Simulation summary

Calculations on aqueous [LaCl2(H2O)7]⁺ (capped square antiprismatic, singlet) with ωB97M-V/SMD//B3LYP-D4 with no outer waters yield a lowest Wiberg bond order from La to Cl of 0.39, a highest Wiberg bond order from La to Cl of 0.48, a lowest Wiberg bond order from La to water of 0.23 and a highest Wiberg bond order from La to water of 0.25.